Calculated properties

We ran r²SCAN on Na₆FeS₄ (P6₃mc) and found that its largest spin moment on one atom is 3.353 μB. We ran PBEsol on a neutral V_Sn center (5-fold site) in Ba₂Mg₄Sn₃Bi (P-4m2) (vs. pure elements, 30 atoms/cell) and found that its formation energy is 2.3 eV. When HfZr₃Sb₂P₂ (P3m1) is calculated with rev-vdW-DF2, the density of states within about 0.4 eV of the Fermi level is 0.304 states/eV per atom. We ran LDA on a (0001) slab of ScPd₃Au₃ (R-3) (9.3 Å thick film) and found that its work function is 5.1 eV. We ran r²SCAN on an Y_Ca center in cubic perovskite RbCaH₃ (site fraction 1/8) and found that its lattice constant a is 4.508 Å, its mean distance from the doped site to its 6 nearest neighbours is 2.198 Å and its change in volume per atom is -0.467 %. We ran DD-RSH-CAM on an O_F center in MgTl₂MnF₆ (Fm-3m) (site fraction 1/18) and found that its theoretical gap between filled and empty levels is 4.366 eV, its net spin moment of the cell is 14 μB and its largest spin moment on one atom is 4.559 μB. We ran r²SCAN+SOC on a neutral Sn vacancy in MgSc2Pd4Sn (R-3m) (32-atom cell) and found that its density of states within about 0.4 eV of the Fermi level is 0.491 states/eV per atom. When a neutral V_Mg center in Mg₂PdGa₈ (P4/mmm) (calculated in a cell of 33 atoms) is calculated with r²SCAN, the density of states within about 0.4 eV of the Fermi level is 0.330 states/eV per atom.